## F-covered 4H-SiC(11-20) (bare starting surface, 3.7 F nm⁻²), reaction 1/2 F2(g) → F(surface), cell area 1.07 nm²
HSE06//r2SCAN+rVV10 results
remark: r2SCAN+rVV10 missed its lab check on metals
mean reaction energy between zero coverage and this coverage: -4.51 eV
mean reaction energy between 1.9 nm⁻² and this coverage: -4.49 eV

## S/Rh(111) with 1.3 S atoms nm⁻² adsorbed on the originally clean surface, reaction S(g) → S(surface), cell area 0.75 nm²
rev-vdW-DF2//r2SCAN+rVV10 results
remark: r2SCAN+rVV10 missed its lab check; r2SCAN+rVV10's magnetism here may be an artefact
mean reaction energy between zero coverage and this coverage: -5.62 eV